DFT results

Crystal, Symmetry, Functional, Result
Ca3MoO6, No. 148, DFT (r2SCAN), 11 component of the elastic stiffness tensor in Voigt notation 203 GPa; 12 component of the elastic stiffness tensor in Voigt notation 74.4 GPa; 13 component of the elastic stiffness tensor in Voigt notation 86.7 GPa; 33 component of the elastic stiffness tensor in Voigt notation 161 GPa; 44 component of the elastic stiffness tensor in Voigt notation 46.9 GPa; 14 component of the elastic stiffness tensor in Voigt notation -0.5 GPa
SrNiAs, No. 194, DFT (r2SCAN), 11 component of the elastic stiffness tensor in Voigt notation 147 GPa; 12 component of the elastic stiffness tensor in Voigt notation 64.9 GPa; 13 component of the elastic stiffness tensor in Voigt notation 39.1 GPa; 33 component of the elastic stiffness tensor in Voigt notation 106 GPa; 44 component of the elastic stiffness tensor in Voigt notation 36.0 GPa